DFT results

Q: What does r2SCAN give for the (010) N6Y5Zr surface [C2/m] (film 15.3 angstroms in thickness)?
A: The DOS within ~0.2 eV of E_F is 0.229 states/eV per atom.

Q: What does HISS give for As substituting for O (5-fold site) in O4Sr2Zr [Pbam] (substituted fraction x = 1/16)?
A: The calculated widest DOS gap near the Fermi level E_F is 1.865 eV, the calculated E_gap (HOMO-LUMO) is 1.865 eV, the total spin moment per cell is 1 Bohr magnetons and the maximum site-projected spin moment is 0.529 Bohr magnetons.